crystal; method; result
B-doped a-Ti0.50Si0.50/Si contact (sample 3, dopant on Si site 2 in the film, coordination 4 Ti + 4 Si); HSE06 + SOC; "ΔE_seg (bulk reference) -0.49 eV; change in electron barrier height (ΔΦB,n) 0.031 eV"
substitutional sulfur impurity at the a-Ti0.50(Si,Ge)0.50-on-Si0.5Ge0.5 contact (sample 11, atomic plane 1, Si site 1, first shell of 2 Ge and 2 Si); r²SCAN; "volume change on adding the dopant -0.559 Å^3; energy change remaining after removal of the dopant 0.00018 eV; absolute residual ΔV after dopant removal 0.085 Å^3"
O–Si(IV)–O migration pathway of sodium at the interface between Si(001) and SiO2 for charge state +1 (structure B strained by -1.5%, around site 15, Si–O–Si bridges of 143° and 135°); HSE06 (CP2K, on relaxed structures); diffusion barrier 0.0200 eV
a-Ti0.33(Si,Ge)0.67/Si0.5Ge0.5 contact sample no. 3 with P_Ge at film site no. 5 (3 Ti + 2 Si coordination); r²SCAN (VASP, relaxed); "ΔE_seg (bulk reference) -1.32 eV; change in electron barrier height (ΔΦB,n) 0.01 eV; volume change on adding the dopant -2.53 Å^3"
As-doped a-Ti0.50Si0.50/Si contact (sample 6, dopant on Si site 13 in the film, coordination 6 Ti + 2 Si); HSE06 (VASP, unrelaxed, k points: 2); "ΔE_seg (bulk reference) -0.8 eV; change in electron barrier height (ΔΦB,n) -0.011 eV"
O/Os/Ru/Os(0001) at +3% strain; the mean of r²SCAN and BEEF-vdW; "ΔE_ads(O, 1/2 → 1 ML) -1.73 eV; energy cost of switching the first and second atomic layers with O on the surface -0.15 eV atom⁻¹"
substitutional Ga on Ge site 3, coordinated by 1 Ti, 2 Ge and 1 Si, in atomic layer 1 of the Si0.5Ge0.5/amorphous Ti0.33(Si,Ge)0.67 interface (sample 2); r²SCAN; "volume change on adding the dopant -2.48 Å^3; energy change remaining after removal of the dopant -0.00082 eV; absolute residual ΔV after dopant removal 0.11 Å^3"
atomic oxygen on the W(110) surface following a 3 L O2 exposure at 300 K; BEEF-vdW (VASP); "differential adsorption energy of atomic oxygen at the coverage reached -3.60 eV; average oxygen chemisorption energy -3.88 eV"
interfacial Ge diffusion step in Si(110)/SiO2 (model D, entry 25, path Si⁰→Si²⁺→O, r(Si-Si) = 2.35 Å, θ(Si-O-Si) = 134°, strain = -0.1%); HSE06 (CP2K, on a learned potential's structure, auxiliary basis: admm-tz2p, mesh: 2, spin orbit: False); defect formation energy relative to the atom in c-Si 2.27 eV
P-doped a-Ti0.50Si0.50/Si contact (sample 6, dopant on Si site 13 in the film, coordination 6 Ti + 2 Si); r²SCAN; "volume change on adding the dopant -0.257 Å^3; energy change remaining after removal of the dopant 0.0012 eV; absolute residual ΔV after dopant removal 0.12 Å^3"
pathway for Al(NH2) insertion into the H3CH2Si-SH bond; CCSD(T) at the basis limit; "complex binding energy 12.23 kJ/mol; insertion barrier height 63.35 kJ/mol; energy change of the reaction -141.93 kJ/mol"
C-for-Si substitution in layer 1 of a-Ti0.50Si0.50/Si interface sample 4 (site 3, NN: 2 Ti + 3 Si); r²SCAN (VASP, relaxed, k points: 4); "ΔE_seg (bulk reference) -0.69 eV; change in electron barrier height (ΔΦB,n) -0.008 eV; volume change on adding the dopant -19.7 Å^3"
Σ3(111) boundary in molybdenum containing an interstitial sulfur impurity at site 1; r²SCAN; "per-defect segregation energy -2.58 eV; grain boundary energy per unit area -0.33 J/m²; volume expansion per unit boundary area 0.936 angstrom"
oxygen left on a one-atom-thick rhodium overlayer on the (111) face of iridium by an exposure of 35 L to O2 at 450 K; kinetic Monte Carlo on r²SCAN (our DFT code, runs: 64); oxygen coverage θO 0.41 ML
Σ5(210) Ir GB with B_i at site 1; r²SCAN; "per-defect segregation energy -1.74 eV; grain boundary energy per unit area -0.0600 J/m²; volume expansion per unit boundary area 0.567 angstrom; RA product 0.488 fΩ m²"
F diffusion along the Si⁰–Si³⁺–O pathway at a thick Si(001)/SiO2 interface (model H, entry 22, Si–Si distance 2.42 Å, Si–O–Si angle 142°); HSE06 (CP2K, on relaxed structures, force limit: 0.15, mesh: 1); defect formation energy relative to the atom in c-Si -1.91 eV